Q: What does r²SCAN give for CrTlTeO<sub>6</sub> [P-31c, trigonal]?
A: The volume is 12.1 Å³/atom.

Task: estimate the HSE06 result for WTaNaO<sub>6</sub> [C2/c, monoclinic].
Answer: volume 13.3 Å³/atom

Q: What does r²SCAN+U give for V<sub>4</sub>TiO<sub>5</sub> [I4/m, tetragonal]?
A: The volume is 10.3 Å³/atom.

Task: estimate the HSE06 result for Hf<sub>3</sub>Y<sub>4</sub>N<sub>8</sub> [P4<sub>1</sub>32, cubic].
Answer: volume 14.0 Å³/atom

Task: estimate the r²SCAN result for Al<sub>9</sub>Fe<sub>2</sub>Ac [P6/mmm, hexagonal].
Answer: volume 17.6 Å³/atom

Q: What does r²SCAN give for Cu<sub>6</sub>CsO<sub>8</sub> [Immm, orthorhombic]?
A: The volume is 22.1 Å³/atom.

Q: What does r²SCAN give for Lu<sub>4</sub>Sr<sub>3</sub>O<sub>9</sub> [R3, rhombohedral]?
A: The volume is 15.3 Å³/atom.

Q: What does r²SCAN give for GaRh<sub>3</sub>Sb [P3m1, trigonal]?
A: The volume is 16.4 Å³/atom.